According to PBEsol, VNF (Cmmm) (remark: not the ground state) has a mean atomic volume of 10.4 Å³/atom. At the rev-vdW-DF2 level, tantalum oxide (Ta2O5) (Pmmn) (-2.25% biaxial strain in the (100) plane) shows an electron effective mass m* of 0.41 m_e.